Computed values

## Pt₂CoFe₃ [No. 123]
DFT (LDA) results
electronic density of states near the Fermi level (within about 0.2 eV): 1.025 states/eV per atom
degree of spin polarisation around EF: -50.81 %
largest on-site spin moment: 2.768 μB

## Ru₃Mo₅ [No. 123], using the Ta₅Ru₃ cell parameters
TASK results
electronic density of states near the Fermi level (within about 0.2 eV): 1.196 states/eV per atom

## W₂N [No. 194]
DFT-PBEsol results
electronic density of states near the Fermi level (within about 0.2 eV): 0.629 states/eV per atom

## RhMo₃ [No. 223]
DFT-PBEsol results
electronic density of states near the Fermi level (within about 0.2 eV): 1.317 states/eV per atom
Hill-averaged shear modulus GH: 105.5 GPa
polycrystalline Young's modulus (Hill): 281.6 GPa
elastic tensor component C11: 516.7 GPa
elastic tensor component C12: 168.8 GPa
elastic tensor component C44: 74.53 GPa

## SnGdC [No. 129]
DFT-r2SCAN results
electronic density of states near the Fermi level (within about 0.2 eV): 0.615 states/eV per atom
largest on-site spin moment: 6.912 μB

## AlZn₃Ba₂ [No. 8]
DFT-HSE06 results
electronic density of states near the Fermi level (within about 0.2 eV): 0.572 states/eV per atom

## BiGd₂O₂ [No. 139], uniaxial [001] strain of +1%
BEEF-vdW results
electronic density of states near the Fermi level (within about 0.2 eV): 0.164 states/eV per atom
degree of spin polarisation around EF: -20.37 %
largest on-site spin moment: 6.741 μB
strain energy: 0.379 meV/atom
σ (uniaxial, tension positive): 0.794 GPa

## Pt₃Ir [No. 221]
AM05 results
electronic density of states near the Fermi level (within about 0.2 eV): 1.481 states/eV per atom

## C54 TiSi₂, biaxially strained by -1% in the (010) plane
MS2 results
electronic density of states near the Fermi level (within about 0.2 eV): 0.345 states/eV per atom

## CuRh₂Ti [No. 123]
DFT (LDA) results
electronic density of states near the Fermi level (within about 0.2 eV): 0.882 states/eV per atom
mean Fermi velocity ⟨vF⟩: 2.816 10⁵ m/s

## AuCaSb [No. 186], uniaxial [11̄00] strain of +1.2%
sX-LDA results
electronic density of states near the Fermi level (within about 0.2 eV): 0.038 states/eV per atom

## Mn₂CoFe₃ [No. 123], at a pressure of 10 GPa
DFT-r2SCAN results
remark: doubtful
electronic density of states near the Fermi level (within about 0.2 eV): 0.743 states/eV per atom
degree of spin polarisation around EF: -7.31 %
largest on-site spin moment: 2.634 μB